Simulation summary

[transition-state theory on r2SCAN+rVV10] a-SiO₂ slab with 4.1 surface OH per nm², reaction [C4H9O3P]H* + MoO2Cl2 → [C4H9O3P]MoO2Cl* + HCl at a full inhibitor layer of butylphosphonic acid (bound by BuPO3H2 + OH* → PC4H10O3* + H2O; 3.4 per nm²), A = 1.45 nm², P = 10 Pa (remark: not checked against measurements; a chelated product may be lower; one patch of a glass that a learned potential made; the slab has a lower form; with estimated vibrations): log10 of the back-reaction rate constant in s⁻¹ at 400 °C = 12.2
[transition-state theory on ωB97M-V//r2SCAN+rVV10] monoclinic ZrO₂(1̄11), hydroxylated (4.5 bridging OH per nm²), reaction HfCp2Cl2 → Hf(C5H5)2Cl* + Cl* (HfCp2Cl2 = dichlorobis(cyclopentadienyl)hafnium), A = 1.33 nm², P = 10 Pa (remark: r2SCAN+rVV10 missed its lab check on sticking probabilities): log10 of the back-reaction rate constant in s⁻¹ at 250 °C = 8.9